Computed values

ordered Sr0.5Ca0.5SnO3 [P4/mmm, No. 123] | TPSS | mean electron effective mass 0.20 m_e
Ge1 Hf1 N8 Si4 [I-4, No. 82] | GFN1-xTB (tight binding) | mean electron effective mass 1.20 m_e
Ge1 O8 Ti1 Zr2 [C2/m, No. 12] | GGA-PBEsol | mean electron effective mass 0.71 m_e
tungstenite (tungsten disulfide) [P6_3/mmc, No. 194] | vdW-DF-C09 | mean electron effective mass 0.51 m_e
ordered In0.5Ga0.5S0.25Se0.75 [P3m1, No. 156], (0001) plane strained biaxially by -1% | PBE+D3(BJ) | mean electron effective mass 0.12 m_e
Ag1 Li5 O2 S1 [P4/mmm, No. 123], [100] axis strained uniaxially by -1.5% | GGA-PBEsol (remark: doubtful) | mean electron effective mass 0.77 m_e
Al1 Ga2 N3 [Imm2, No. 44] | GGA-PBEsol | mean electron effective mass 0.21 m_e
C5 Si1 [P3m1, No. 156], (0001) plane strained biaxially by +0.75% | non-SCC DFTB+LJ (tight binding) | mean electron effective mass 0.57 m_e
ordered Zr0.5Ti0.5SnS4, two-dimensional structure | GGA-PBEsol | mean electron effective mass 0.98 m_e
K2 O6 Sb1 Ta1 [Fm-3m, No. 225] | LDA | mean electron effective mass 0.37 m_e
Br1 F5 Pb3 [Cmc2_1, No. 36], under an applied pressure of 4.5 GPa | GGA-PBEsol (remark: doubtful) | mean electron effective mass 0.83 m_e
Br3 Cl3 Cs2 Pb1 Sn1 [Pm, No. 6], under an applied pressure of 3 GPa | LDA | mean electron effective mass 0.21 m_e
GaAl3N4 [Cm], -0.5% biaxial strain in the (001) plane | GGA-PBEsol | mean electron effective mass 0.27 m_e
CdSiP2 (cadmium silicon phosphide) [I-42d, No. 122], keeping the CdSiAs2 lattice | GGA-PBE | mean electron effective mass 0.08 m_e
Li1 S2 Sb1 [P-3m1, No. 164] | PW91 (remark: doubtful) | mean electron effective mass 0.25 m_e
TiSiO4 (titanium orthosilicate) [C2, No. 5] | MS2 (remark: doubtful) | mean electron effective mass 6.36 m_e